{"formula": "the reaction Si2H6* → SiH3SiH2* + H* on Ru(0001) precovered with 11.8 Si per nm²", "case": "1.02 nm² cell", "xc": "RPBE//rev-vdW-DF2", "remark": "the layer has a lower arrangement that the search missed; the reactant is unbound in this method, so this means little", "intrinsic activation energy of the surface step, from the adsorbed reactant [eV]": 0.28}
{"formula": "aqueous conversion of [Zr(C2H2O3)(OH)2(H2O)3] (distorted pentagonal bipyramidal, singlet, ligand bound by 1 alcohol O and 1 carboxyl O) to [Zr(C2H3O3)(OH)3(H2O)] (octahedral, singlet, ligand bound by 1 alcohol OH and 1 carboxyl O, protonated at coordinated alcohol O)", "case": "balanced by liquid water; ligand, in any protonation state: glycolate", "xc": "ωB97M-V/SMD//B3LYP-D4 with no outer waters", "remark": "not checked against measurements", "change in standard Gibbs free energy at 25 °C [kJ/mol]": -11.1}
{"formula": "fivefold-coordinated site on the α-AlF3 (01-12) surface", "case": "ligand transfer F* + Hhfac → hfac* + HF, which hands hfac to a top Al atom (originally bonded to 5 F), 1.92 nm² cell", "xc": "r2SCAN+rVV10", "remark": "not checked against measurements", "adsorption energy of the reactant in the initial state, negative when bound [eV]": -1.89, "E_rxn, isolated reactants to isolated products [eV]": -1.24}
{"formula": "orthorhombic HfO2 (hafnium(IV) oxide)", "sg": "No. 29", "case": "Mo_{Hf}", "xc": "HSE06 hybrid DFT", "remark": "less sure for a partly filled d or f shell; a charge may not be stable; the host's gap may be too narrow", "(-1/-2) defect level above the top of the valence band [eV]": 5.38, "(-1/-2) defect level below the bottom of the conduction band [eV]": 0.70, "(-2/-3) defect level above the top of the valence band [eV]": 5.44, "(-2/-3) defect level below the bottom of the conduction band [eV]": 0.63, "(-3/-4) defect level above the top of the valence band [eV]": 5.55, "(-3/-4) defect level below the bottom of the conduction band [eV]": 0.52}
{"formula": "gas-phase reaction TiI4 + H2O → TiI3(OH) + HI", "xc": "ωB97M(2)//PBE0-D3(BJ)", "remark": "not checked against measurements", "enthalpy change of the reaction at 298 K [kJ/mol]": 24.3}
{"formula": "gas-phase ion-pair formation e⁻ + GeEt2Cl2 → GeEtCl2⁻ + C2H5⁺ + e⁻", "xc": "ωB97M-V//ωB97X-D3(BJ)", "remark": "not checked against measurements", "thermochemical reaction threshold ΔE(0 K) [eV]": 8.32}
{"formula": "layered hexagonal (held flat) ZnO with Mg on 33.3% of the cation sites", "case": "clamped to the wurtzite phase's (0001) plane at -3% biaxial strain, one quasi-random Zn32Mg16O48 cell", "xc": "r2SCAN meta-GGA", "remark": "not checked against measurements", "energy relative to the wurtzite film [meV per formula unit]": 349.6}
{"formula": "cyclo-C(O)CH2CHCHCHCHCH2CH adsorption structure on Cu(111)", "xc": "optB88-vdW//rev-vdW-DF2", "remark": "the same calculation in rev-vdW-DF2 missed its lab check", "ΔEf (vs. H2O(g), CH4(g), H2(g)) [eV]": 8.98}
{"formula": "amorphous 2:2:1 indium-gallium-zinc oxide", "case": "Ga atom (bonded to 5 O at 1.88 to 2.22 Å), defect-free, quenched sample 3", "xc": "HSE06 on r2SCAN geometries", "remark": "such values missed their lab check; a learned potential made the glass", "⁷¹Ga quadrupolar coupling constant C_Q [MHz]": -28.3}
{"formula": "bare Ge(100), with buckled dimers (p(2×2))", "case": "Al atom (in CH3AlCl; bonded to C and Cl, and to 2 Ge of the surface) of reacted AlMe2Cl (split into CH3AlCl (on Ge) and CH3 (on Ge)), coverage 0.78 per nm²", "xc": "r2SCAN ΔSCF on r2SCAN+rVV10 geometries", "remark": "its lab check passed, but had no case like this; its calibration, in a metal, may not carry over; other products may be lower", "EB(Al 2p3/2) (adsorbate-free surface E_vac = 0, calibrated to one experimental line) [eV]": 77.79}
{"formula": "the gas-phase dissociative electron attachment e⁻ + RhOF → RhF⁻ + O", "xc": "CCSD(T)//ωB97X-D3(BJ)", "remark": "not checked against measurements; some of this molecule's thresholds have a large triples correction; a ground state's spin is unsure", "thermochemical reaction threshold ΔE(0 K) [eV]": 2.95}
{"formula": "the reaction CH2CHCHCH2O* + O* → CH2CHCHCHO* + OH* on Ir(211)", "xc": "harmonic transition-state theory on optB88-vdW//rev-vdW-DF2", "remark": "the same calculation in rev-vdW-DF2 missed its lab check on barriers", "log10 of the site-normalized forward rate constant in s⁻¹ at unit coverages, 200 °C": -10.2, "log10 of the site-normalized forward rate constant in s⁻¹ at unit coverages, 300 °C": -6.2, "log10 of the site-normalized forward rate constant in s⁻¹ at unit coverages, 400 °C": -3.3, "common logarithm of the rate constant of the back reaction in s⁻¹ per site, at 300 °C and unit coverages": -9.5}
{"formula": "bare Mo(110)", "case": "reaction MoO2Cl2 → MoO2Cl* + Cl* at a full inhibitor layer of 1-hexyne (bound by BuCCH → C6H9* + ½ H2; 5.9 per nm²), less one molecule per cell,, 1.54 nm² cell", "xc": "r2SCAN+rVV10", "remark": "not checked against measurements", "reaction energy from the separated reactants to the adsorbed products [eV]": -3.12}
{"formula": "gaseous ZnH(NEtMe)", "case": "name: (ethylmethylamido)hydridozinc", "xc": "ωB97M-V//ωB97X-D3(BJ)", "remark": "the ion is at best metastable", "zinc 4s content of the orbital containing the added electron in the relaxed negative ion [%]": 34, "hydrogen 1s content of the orbital containing the added electron in the relaxed negative ion [%]": 17, "fraction of the relaxed anion's excess-electron orbital outside the occupied free-atom shells [%]": 40, "root-mean-square radius of the excess electron's orbital at the optimized anion geometry [Å]": 2.4}
{"formula": "amorphous Ga-Zn mixed oxide with a molar Ga-to-Zn ratio of 1:5", "case": "Ga atom (bonded to 4 O; 3.99 Å from the defect) at an O vacancy holding one H (charge -1; as H on metal; the missing O was bonded to 1 Ga and 3 Zn; nearest metals Zn at 1.4 Å, Zn at 1.9 Å, Zn at 2.0 Å, Ga at 2.3 Å and Zn at 3.3 Å)", "xc": "r2SCAN meta-GGA", "remark": "not checked against measurements; a learned potential made the glass; it may ionize in a larger cell; metals trap two of the electrons, and in HSE06 such forms are almost never as stable as charge +1; without the cell's charged background, about 0.2 eV higher per unit of positive charge; with the core hole its sign may differ", "initial-state Ga 1s binding energy relative to the average for gallium in the defect-free film [eV]": 0.44, "Ga 1s binding energy shift in the initial-state approximation, relative to the same atom without the defect [eV]": -0.09}
{"formula": "InGaZnO4 (amorphous, low density, 5.24 g/cm³)", "case": "Ga atom (bonded to 4 O; 3.77 Å from the defect) at an O vacancy holding two H (charge 0; as two H on metals; the missing O was bonded to 2 Ga and 1 Zn; nearest metals Ga at 1.7 Å, Ga at 1.9 Å, Zn at 3.4 Å, In at 3.9 Å and Ga at 4.1 Å)", "xc": "HSE06 on r2SCAN geometries", "remark": "such values missed their lab check; a learned potential made the glass", "⁷¹Ga quadrupolar coupling constant C_Q [MHz]": 15.6}